Compound  Space group  System  experiment  Functional  Remark  Result
IrSnTe  P2₁/c  biaxially strained by -3% in the (001) plane  -  PBEsol  -  mean in-plane normal stress in the tension-positive convention -8.656 GPa
Cs₂Cd₂SnTe₄  C2/m  -  -  DD-RSH-CAM  -  computed energy band gap 1.78 eV
cubic BaSnO3  Pm-3m  -  band gap = 2.99 eV (cubic perovskite, single crystal, 297 K, indirect, optical transmission)  r2SCAN+D3(BJ)  -  computed energy band gap 1.59 eV
KLiCdS₂  P3m1  -  -  PET-MAD-S 1.6 (machine-learned potential)  -  bulk modulus B_0 37 GPa
Li₄Sr₃SnSiN₆  Cm  -  -  PBEsol  -  frequency of the lowest Γ-point optical mode (negative values denote imaginary frequencies) 48.95 cm-1; average high-frequency dielectric constant 5.603; long-wavelength index of refraction (isotropic average) 2.367
Cd3SnSe4  I-42m  -  -  mBEEF  -  ΔE_f -0.52 eV per atom
KZnP  P4/nmm  -  -  PBEsol  -  frequency of the lowest Γ-point optical mode (negative values denote imaginary frequencies) 85.52 cm-1; average lattice thermal conductivity at 300 K 4.085 W m⁻¹ K⁻¹; average lattice thermal conductivity of the isotopically pure crystal at 300 K 4.145 W m⁻¹ K⁻¹
GaS  Pnnm  uniaxially strained by +1% along [100]  -  r2SCAN  -  distance from sulfur to the furthest atom in its first coordination sphere 2.336 Å; strain averaged over the two transverse directions -0.258 %
Sc₂TiGa  P4/mmm  -  -  HSEsol  -  density of electronic states g(E) within roughly 0.2 eV on either side of the Fermi level 0.679 states/eV per atom; average Fermi velocity 4.252 10⁵ m/s; Voigt–Reuss–Hill shear modulus 53.92 GPa; modulus of elasticity (Hill average) 134.5 GPa; C11 155.9 GPa; C12 30.04 GPa
TaMo3  P4/mmm  -  -  PET-OMAD-S (machine-learned potential)  -  Voigt–Reuss–Hill shear modulus 83.98 GPa; modulus of elasticity (Hill average) 225.5 GPa; C11 398.2 GPa; C12 160.6 GPa; C13 160.4 GPa; C33 389.4 GPa
GeSi₇  P-43m  uniaxially strained by -1.2% along [111]  -  GFN1-xTB (tight binding)  -  computed energy band gap 0.17 eV
A15 W  -  -  -  HSE06  without LO-TO splitting  highest optical phonon frequency at Γ 249 cm-1
Al₃BPAsSb₂  Amm2  -  -  r2SCAN  -  ΔE_f -0.09 eV per atom
Ga₄As₂BiP  I-4  biaxially strained by +0.8% in the (110) plane  -  PBEsol  -  strain energy per atom 1.228 meV atom⁻¹; mean in-plane normal stress in the tension-positive convention 1.038 GPa
TaNi2B4  Immm  -  -  PET-OMat-S (machine-learned potential)  -  cell volume per atom 8.7 Å³/atom
PbGe₂Te₃  Cm  biaxially strained by +2% in the (001) plane  -  PBEsol  -  frequency of the lowest Γ-point optical mode (negative values denote imaginary frequencies) 37.31 cm-1